DFT results

r2SCAN+rVV10 gives orthorhombic ordered Hg0.5Zn0.5S (Pna21) a cell volume per atom of 22.2 A^3/atom.
r²SCAN gives cubic TaCu3 (Fm-3m) a D_calc of 11.86 g/cc, a nearest-neighbor distance averaged over all atoms of 2.566 Å, a unit cell dimension a of 5.926 Å and an avg. NN distance at the Cu site (12 neighbors) of 2.699 Å.